Simulation summary

InGaZnO4 with an amorphous structure, 24 In atoms, melt-quench model no. 1, without defects by r²SCAN with semicore states (remark: such values missed their lab check, which had only other elements; a learned potential made the glass) -> absolute indium-115 quadrupolar coupling C_Q averaged over all indium atoms 236 MHz, average absolute nuclear quadrupole coupling constant (C_Q) of ¹¹⁵In for the 16 sites with 5-fold oxygen coordination 260 MHz, average absolute nuclear quadrupole coupling constant (C_Q) of ¹¹⁵In for the 8 sites with 6-fold oxygen coordination 188 MHz